With hybrid DFT (HSE06), we obtain for Si on Sc's site in amorphous Sc2O3 (mean over sites) (remark: this method missed its lab check; a learned potential made the glass; only 1 of 6 sites gave a value) a vertical level above valence band (charge 0 to +1) of 1.96 eV, a vertical level below conduction band (charge 0 to +1) of 3.70 eV, a vertical level above valence band (charge 0 to -1) of 5.29 eV and a vertical level below conduction band (charge 0 to -1) of 0.38 eV.
Calculations on N in an interstitial position in In$_{40}$O$_{60}$ glass (average over sites) with hybrid DFT (HSE06) (remark: this method missed its lab check; a learned potential made the glass; only 1 of 5 sites gave a value) yield a vertical level above valence band (charge -2 to -1) of 1.02 eV and a vertical level below conduction band (charge -2 to -1) of 1.07 eV.
With hybrid DFT (HSE06), we obtain for P on the O site in Al$_{40}$O$_{60}$ glass (average over sites) (remark: this method missed its lab check; a learned potential made the glass; often inside a band) a vertical level above valence band (charge +1 to 0) of 5.53 eV and a vertical level below conduction band (charge +1 to 0) of 0.02 eV.
Calculations on Sn on Si's site in amorphous Si3N4 (mean over sites) with hybrid DFT (HSE06) (remark: this method missed its lab check in oxides; a learned potential made the glass; only 1 of 6 sites gave a value) yield a vertical level above valence band (charge +1 to 0) of 0.97 eV and a vertical level below conduction band (charge +1 to 0) of 3.50 eV.
Calculations on Zn on Al's site in amorphous AlN (mean over sites) with hybrid DFT (HSE06) (remark: this method missed its lab check in oxides; a learned potential made the glass; only 3 of 6 sites gave a value) yield a vertical level above valence band (charge 0 to -1) of 1.64 eV and a vertical level below conduction band (charge 0 to -1) of 1.80 eV.
Calculations on Si on the N site in N$_{40}$O$_{20}$Si$_{40}$ glass (average over sites) with hybrid DFT (HSE06) (remark: this method missed its lab check in oxides; a learned potential made the glass) yield a vertical level above valence band (charge +2 to +1) of 1.82 eV, a vertical level below conduction band (charge +2 to +1) of 2.96 eV, a vertical level above valence band (charge +1 to 0) of 3.63 eV, a vertical level below conduction band (charge +1 to 0) of 1.05 eV, a vertical level above valence band (charge 0 to +1) of 0.73 eV and a vertical level below conduction band (charge 0 to +1) of 4.05 eV.
Calculations on C in an interstitial position in Hf$_{18.18}$N$_{18.18}$O$_{45.45}$Si$_{18.18}$ glass (average over sites) with hybrid DFT (HSE06) (remark: this method missed its lab check in oxides; a learned potential made the glass; only 3 of 6 sites gave a value) yield a vertical level above valence band (charge 0 to -1) of 3.98 eV, a vertical level below conduction band (charge 0 to -1) of 0.54 eV, a vertical level above valence band (charge -3 to -2) of 1.49 eV and a vertical level below conduction band (charge -3 to -2) of 3.04 eV.
With hybrid DFT (HSE06), we obtain for N in an interstitial position in Ga$_{40}$O$_{60}$ glass (average over sites) (remark: this method missed its lab check; a learned potential made the glass; only 3 of 6 sites gave a value) a vertical level above valence band (charge -2 to -1) of 0.60 eV and a vertical level below conduction band (charge -2 to -1) of 3.19 eV.
Calculations on Bi on the Ge site in Ge$_{33.33}$O$_{66.67}$ glass (average over sites) with hybrid DFT (HSE06) (remark: this method missed its lab check; a learned potential made the glass) yield a vertical level above valence band (charge +1 to 0) of 3.31 eV, a vertical level below conduction band (charge +1 to 0) of 1.93 eV, a vertical level above valence band (charge 0 to +1) of 0.45 eV, a vertical level below conduction band (charge 0 to +1) of 4.77 eV, a vertical level above valence band (charge 0 to -1) of 3.77 eV and a vertical level below conduction band (charge 0 to -1) of 1.45 eV.
Calculations on N on the O site in O$_{66.67}$Te$_{33.33}$ glass (average over sites) with hybrid DFT (HSE06) (remark: this method missed its lab check; a learned potential made the glass) yield a vertical level above valence band (charge 0 to -1) of 2.28 eV, a vertical level below conduction band (charge 0 to -1) of 1.64 eV, a vertical level above valence band (charge -1 to 0) of 0.20 eV and a vertical level below conduction band (charge -1 to 0) of 3.73 eV.
Calculations on substitutional palladium on the indium site in a-O-In-Ga-Zn (14.3 at.% In, 14.3 at.% Ga and 14.3 at.% Zn, balance O) (average over sites) with hybrid DFT (HSE06) (remark: this method missed its lab check; a learned potential made the glass; often inside a band) yield a vertical level above valence band (charge 0 to +1) of -0.04 eV, a vertical level below conduction band (charge 0 to +1) of 2.75 eV, a vertical level above valence band (charge 0 to -1) of 3.14 eV and a vertical level below conduction band (charge 0 to -1) of -0.45 eV.
Calculations on Cl on the O site in Al$_{28.57}$Mg$_{14.29}$O$_{57.14}$ glass (average over sites) with hybrid DFT (HSE06) (remark: this method missed its lab check; a learned potential made the glass; only 2 of 6 sites gave a value) yield a vertical level above valence band (charge 0 to +1) of 2.58 eV and a vertical level below conduction band (charge 0 to +1) of 2.46 eV.